{"compound": "GaN(0001) with 0.75 ML OH and 0.25 ML H₂O together capping every top Ga atom", "system": "Si atom (in C5H16NSi, which has no bond to the surface; bonded to 3 C and N) of reacted SiMe3(NMe2) (turned into C5H16NSi (with H from the slab, with no bond to the surface)), adsorbate coverage of 0.95 per nm²", "method": "HSE06 ΔSCF on r²SCAN+rVV10 geometries", "remark": "its lab check passed, but had no case like this; the slab has an unscreened polarization field; the surface is metastable, as it has a lower form; the slab's own field lowers the top's lines by roughly 0.2 eV against the substrate's; other products may be lower", "Si 2p3/2 binding energy (referenced to the vacuum level of the adsorbate-free surface, calibrated to one measured line) [eV]": 107.08}
{"compound": "dried amorphous SiO2, with strained, exposed Si and 1.4 free OH per nm²", "system": "surface Si atom (bonded to 4 O, and to N of the adsorbate; 1.0 Å below the adsorbate-free surface's top heavy atom) beside intact adsorbed Zr(NMe2)4, coverage 0.69 per nm²", "method": "r²SCAN ΔSCF on r²SCAN+rVV10 geometries", "remark": "its lab check passed, but had no case like this; one small patch, and a learned potential made the glass; the surface is metastable, as it has a lower form", "Si 2p3/2 binding energy (referenced to the vacuum level of the adsorbate-free surface, calibrated to one measured line) [eV]": 108.46, "silicon 2p3/2 core-electron binding energy shift (ΔCEBE) from the same level in the substrate [eV]": -0.35, "initial-state contribution to the substrate-referenced silicon 2p3/2 binding-energy shift [eV]": 0.14, "final-state contribution to the Si 2p3/2 core-level shift relative to the substrate peak [eV]": -0.49}
{"compound": "Si(110) surface with each outermost Si atom capped by one H atom", "system": "surface Si atom (bonded to 3 Si, and to F of the adsorbate; level with the adsorbate-free surface's top heavy atom) beside reacted NF3 (split into F2HN (with H from the slab, with no bond to the surface) and F (on Si)), adsorbate coverage of 0.80 per nm²", "method": "r²SCAN ΔSCF on r²SCAN+rVV10 geometries", "remark": "other products may be lower", "Si 2p3/2 binding energy (referenced to the vacuum level of the adsorbate-free surface, calibrated to one measured line) [eV]": 105.13, "silicon 2p3/2 core-electron binding energy shift (ΔCEBE) from the same level in the substrate [eV]": 1.24, "initial-state contribution to the substrate-referenced silicon 2p3/2 binding-energy shift [eV]": 0.80, "final-state contribution to the Si 2p3/2 core-level shift relative to the substrate peak [eV]": 0.44}
{"compound": "pristine (0001) facet of β-phase Si₃N₄", "system": "Si atom (bonded to 2 H and 2 N, and to N of the surface) of intact adsorbed SiH2(NEt2)2, adsorbate coverage of 0.67 per nm²", "method": "r²SCAN ΔSCF on r²SCAN+rVV10 geometries", "remark": "its lab check passed, but had no case like this; the surface is metastable, as it has a lower form; partly dissociated, with a bond stretched by over 18%; at best metastable, as a reacted form is lower", "Si 2p3/2 binding energy (referenced to the vacuum level of the adsorbate-free surface, calibrated to one measured line) [eV]": 106.76, "silicon 2p3/2 core-electron binding energy shift (ΔCEBE) from the same level in the substrate [eV]": -0.05, "initial-state contribution to the substrate-referenced silicon 2p3/2 binding-energy shift [eV]": -0.12, "final-state contribution to the Si 2p3/2 core-level shift relative to the substrate peak [eV]": 0.07}
{"compound": "bare monoclinic HfO2(001)", "system": "Si atom (bonded to 4 C) of intact adsorbed SiMe4, coverage 0.95 per nm²", "method": "HSE06 ΔSCF on r²SCAN+rVV10 geometries", "remark": "its lab check passed, but had no case like this; the surface is metastable, as it has a lower form", "Si 2p3/2 binding energy (referenced to the vacuum level of the adsorbate-free surface, calibrated to one measured line) [eV]": 105.76}
{"compound": "Ge(100)-(2×1) with the dangling bond of every dimer atom saturated by one H", "system": "Si atom (in C4H13N2Si; bonded to H and 2 N, and to Ge of the surface) of the adsorbed product of the step Ge-H* + SiH(NMe2)3 → Ge-SiH(NMe2)2* + HNMe2, adsorbate coverage of 0.78 per nm²", "method": "r²SCAN ΔSCF on r²SCAN+rVV10 geometries", "remark": "its lab check passed, but had no case like this; the product may have lower forms", "Si 2p3/2 binding energy (referenced to the vacuum level of the adsorbate-free surface, calibrated to one measured line) [eV]": 105.00}
{"compound": "adsorbate-free Cu (111) facet", "system": "Si atom (bonded to 3 Cl, and to Cu of the surface) of intact adsorbed SiCl3, adsorbate coverage of 1.14 per nm²", "method": "r²SCAN ΔSCF on r²SCAN+rVV10 geometries", "remark": "its lab check passed, but had no case like this", "Si 2p3/2 binding energy (referenced to the Fermi level, calibrated to one measured line) [eV]": 101.55}
{"compound": "Ru(0001) slab with an ordered (2×2) overlayer of O adatoms in threefold hcp positions (¼ monolayer)", "system": "Si atom (in C4H11NSi; bonded to H and N, and to O and Ru of the surface) of reacted SiH3(NEt2) (split into C4H11NSi (on O and Ru) and 2 × H (on Ru)), adsorbate coverage of 0.99 per nm²", "method": "RPBE ΔSCF on r²SCAN+rVV10 geometries", "remark": "its lab check passed, but had no case like this; other products may be lower", "Si 2p3/2 binding energy (referenced to the Fermi level, calibrated to one measured line) [eV]": 100.18}
{"compound": "bare NiSi(010), in the setting Pnma, whose b is the shortest axis", "system": "surface Si atom (bonded to 4 Ni and Si, and to N of the adsorbate; level with the adsorbate-free surface's top heavy atom) beside intact adsorbed SiH3(NMe2), coverage 0.89 per nm²", "method": "RPBE ΔSCF on r²SCAN+rVV10 geometries", "remark": "its lab check passed, but had no case like this; the thin slab distorts; the surface is metastable, as it has a lower form", "Si 2p3/2 binding energy (referenced to the Fermi level, calibrated to one measured line) [eV]": 100.24, "silicon 2p3/2 core-electron binding energy shift (ΔCEBE) from the same level in the substrate [eV]": 0.57}
{"compound": "adsorbate-free Al (111) facet", "system": "Si atom (bonded to 3 H and N) of intact adsorbed SiH3(NMe2), adsorbate coverage of 0.91 per nm²", "method": "r²SCAN ΔSCF on r²SCAN+rVV10 geometries", "remark": "its lab check passed, but had no case like this", "Si 2p3/2 binding energy (referenced to the Fermi level, calibrated to one measured line) [eV]": 101.83}
{"compound": "bare TiN(100)", "system": "Si atom (in C3H10NSi; bonded to N and 3 C) of the adsorbed product of the step SiMe3(NHSiMe3) → SiMe3* + NHSiMe3*, coverage 0.86 per nm²", "method": "PBEsol ΔSCF on r²SCAN+rVV10 geometries", "remark": "its lab check passed, but had no case like this; the program warned about the relaxation's electronic state; the product may have lower forms; the hole is probably overscreened in this small cell", "Si 2p3/2 binding energy (referenced to the Fermi level, calibrated to one measured line) [eV]": 101.15}
{"compound": "bare (111) slab of bixbyite-phase Y₂O₃", "system": "Si atom (in C3H9Si; bonded to 3 C, and to O of the surface) of reacted SiMe3Cl (split into C3H9Si (on O and Y) and Cl (on Y)), adsorbate coverage of 0.52 per nm²", "method": "PBEsol ΔSCF on r²SCAN+rVV10 geometries", "remark": "its lab check passed, but had no case like this; other products may be lower", "Si 2p3/2 binding energy (referenced to the vacuum level of the adsorbate-free surface, calibrated to one measured line) [eV]": 105.66}
{"compound": "(111) surface of iridium with 25% of its fcc hollows occupied by oxygen in a 2×2 superstructure", "system": "Si atom (bonded to O and 3 C) of intact adsorbed SiMe3(OH), adsorbate coverage of 0.98 per nm²", "method": "r²SCAN ΔSCF on r²SCAN+rVV10 geometries", "remark": "its lab check passed, but had no case like this", "Si 2p3/2 binding energy (referenced to the Fermi level, calibrated to one measured line) [eV]": 100.79}
{"compound": "bare Mo(110)", "system": "Si atom (bonded to 3 O and C) of intact adsorbed Si(nPr)(OMe)3, coverage 0.65 per nm²", "method": "PBEsol ΔSCF on r²SCAN+rVV10 geometries", "remark": "its lab check passed, but had no case like this; at best metastable, as a reacted form is lower", "Si 2p3/2 binding energy (referenced to the Fermi level, calibrated to one measured line) [eV]": 103.04}
{"compound": "clean 4H-SiC (112̄0)", "system": "surface Si atom (bonded to 3 C, and to O of the adsorbate; level with the adsorbate-free surface's top heavy atom; one of 2 alike) beside reacted acetylacetone (enol) (split into C5H7O2 (on C and Si) and H (on C)), adsorbate coverage of 0.93 per nm²", "method": "HSE06 ΔSCF on r²SCAN+rVV10 geometries", "remark": "other products may be lower", "Si 2p3/2 binding energy (referenced to the vacuum level of the adsorbate-free surface, calibrated to one measured line) [eV]": 105.46, "silicon 2p3/2 core-electron binding energy shift (ΔCEBE) from the same level in the substrate [eV]": -0.11}
{"compound": "clean GaAs(110)", "system": "Si atom (in Cl3Si; bonded to 3 Cl, and to Ga of the surface) of the adsorbed product of the step Si2Cl6 → SiCl3* + SiCl3* (SiCl3 = trichlorosilyl), adsorbate coverage of 0.74 per nm²", "method": "r²SCAN ΔSCF on r²SCAN+rVV10 geometries", "remark": "its lab check passed, but had no case like this; the product may have lower forms", "Si 2p3/2 binding energy (referenced to the vacuum level of the adsorbate-free surface, calibrated to one measured line) [eV]": 106.94}
{"compound": "bare Si₀.₅Ge₀.₅(100) slab with surface dimers buckled in a p(2 × 2) pattern", "system": "surface Si atom (bonded to Si and 2 Ge, and to O of the adsorbate; 0.6 Å below the adsorbate-free surface's top heavy atom) beside intact adsorbed O2, adsorbate coverage of 0.82 per nm²", "method": "r²SCAN ΔSCF on r²SCAN+rVV10 geometries", "remark": "one random arrangement of the alloy; at best metastable, as a reacted form is lower", "Si 2p3/2 binding energy (referenced to the vacuum level of the adsorbate-free surface, calibrated to one measured line) [eV]": 104.55, "silicon 2p3/2 core-electron binding energy shift (ΔCEBE) from the same level in the substrate [eV]": 0.34, "initial-state contribution to the substrate-referenced silicon 2p3/2 binding-energy shift [eV]": 0.12, "final-state contribution to the Si 2p3/2 core-level shift relative to the substrate peak [eV]": 0.22}
{"compound": "CoSi₂(111) without adsorbates, its outer trilayer consisting of one Co plane between two Si planes", "system": "surface Si atom (bonded to 3 Co and 3 Si, and to N of the adsorbate; level with the adsorbate-free surface's top heavy atom) beside intact adsorbed HNEtMe, adsorbate coverage of 0.91 per nm²", "method": "PBEsol ΔSCF on r²SCAN+rVV10 geometries", "remark": "its lab check passed, but had no case like this", "Si 2p3/2 binding energy (referenced to the Fermi level, calibrated to one measured line) [eV]": 99.62, "silicon 2p3/2 core-electron binding energy shift (ΔCEBE) from the same level in the substrate [eV]": 0.04}
{"compound": "chlorine-passivated α-Al₂O₃(0001), 5.1 terminal Cl + 5.1 bridging OH per nm²", "system": "Si atom (in SiH3; bonded to 3 H, and to 3 O of the surface) of the adsorbed product of the step O-H* + SiH3(NiPr2) → O-SiH3* + HNiPr2, adsorbate coverage of 0.73 per nm²", "method": "HSE06 ΔSCF on r²SCAN+rVV10 geometries", "remark": "its lab check passed, but had no case like this; the product may have lower forms", "Si 2p3/2 binding energy (referenced to the vacuum level of the adsorbate-free surface, calibrated to one measured line) [eV]": 108.48}
{"compound": "clean (101) face of TiO₂ in the anatase structure", "system": "Si atom (bonded to 3 Cl and Si; one of 2 alike) of intact adsorbed Si2Cl6, adsorbate coverage of 0.86 per nm²", "method": "PBEsol ΔSCF on r²SCAN+rVV10 geometries", "remark": "its lab check passed, but had no case like this; at best metastable, as a reacted form is lower", "Si 2p3/2 binding energy (referenced to the vacuum level of the adsorbate-free surface, calibrated to one measured line) [eV]": 108.57}
{"compound": "adsorbate-free Pt (111) facet", "system": "Si atom (in Cl3Si; bonded to 3 Cl, and to Pt of the surface) of reacted SiHCl3 (split into Cl3Si (on Pt) and H (on Pt)), adsorbate coverage of 0.94 per nm²", "method": "r²SCAN ΔSCF on r²SCAN+rVV10 geometries", "remark": "its lab check passed, but had no case like this; other products may be lower", "Si 2p3/2 binding energy (referenced to the Fermi level, calibrated to one measured line) [eV]": 101.44}
{"compound": "bare Co(0001)", "system": "Si atom (bonded to 3 H and N, and to 2 Co of the surface) of intact adsorbed trisilylamine, coverage 1.19 per nm²", "method": "PBEsol ΔSCF on r²SCAN+rVV10 geometries", "remark": "its lab check passed, but had no case like this; at best metastable, as a reacted form is lower", "Si 2p3/2 binding energy (referenced to the Fermi level, calibrated to one measured line) [eV]": 100.42}
{"compound": "bare (101̄0) facet of hexagonal wurtzite ZnO", "system": "Si atom (in Cl3Si; bonded to 3 Cl, and to Zn of the surface) of the adsorbed product of the step SiCl3* → SiCl2* + Cl* (earlier: Si2Cl6 dissociates at its bond to SiCl3; SiCl3 = trichlorosilyl), adsorbate coverage of 0.75 per nm²", "method": "PBEsol ΔSCF on r²SCAN+rVV10 geometries", "remark": "its lab check passed, but had no case like this; the product may have lower forms", "Si 2p3/2 binding energy (referenced to the vacuum level of the adsorbate-free surface, calibrated to one measured line) [eV]": 107.01}
{"compound": "adsorbate-free Pd (111) facet", "system": "Si atom (in C3H9Si; bonded to 3 C, and to Pd of the surface) of reacted SiHMe3 (split into C3H9Si (on Pd) and H (on Pd)), adsorbate coverage of 0.95 per nm²", "method": "RPBE ΔSCF on r²SCAN+rVV10 geometries", "remark": "its lab check passed, but had no case like this; other products may be lower", "Si 2p3/2 binding energy (referenced to the Fermi level, calibrated to one measured line) [eV]": 99.20}